DFT results

C3Ge3Si2 (P3m1, No. 156), O(i)^{0} defect, 32-site supercell
functional: GFN1-xTB (tight binding)
density of states N(E) averaged over approximately E_F ± 0.4 eV: 0.121 states/eV per atom

AlCo3 (Pm-3m)
functional: MS2
density of states N(E) averaged over approximately E_F ± 0.4 eV: 0.495 states/eV per atom
degree of spin polarisation around E_F: -37.28 %
largest atomic spin magnetic moment: 1.370 μB

Pt3Ga7 (Im-3m), Ge substituting for Ga (4-fold site), 1 in 28
functional: r2SCAN+SOC
density of states N(E) averaged over approximately E_F ± 0.4 eV: 0.226 states/eV per atom

CSi7 (R3, No. 146)
functional: SCAN
remark: doubtful
density of states N(E) averaged over approximately E_F ± 0.4 eV: 0.112 states/eV per atom